With r2SCAN+U, we obtain for Ca3YTi4O12 (space group Pm) a 11 component of the elastic stiffness tensor in Voigt notation of 310 GPa, a 12 component of the elastic stiffness tensor in Voigt notation of 113 GPa, a 13 component of the elastic stiffness tensor in Voigt notation of 143 GPa, a 22 component of the elastic stiffness tensor in Voigt notation of 322 GPa, a 23 component of the elastic stiffness tensor in Voigt notation of 115 GPa and a 33 component of the elastic stiffness tensor in Voigt notation of 320 GPa.